First-principles data

a-InGaZnO<sub>4</sub> (low density, 5.53 g/cc), Zn atom (bonded to 4 O; 3.87 Å from the defect) at an O vacancy holding two H (charge +2; as one H on metal and a hydroxyl; the missing O was bonded to 4 In; nearest metals In at 2.3 Å, In at 2.3 Å, In at 2.3 Å, In at 2.6 Å and Ga at 3.6 Å) by LAK on r²SCAN geometries (remark: such values missed their lab check; a learned potential made the glass) → QCC C_Q for Zn-67 -22.2 MHz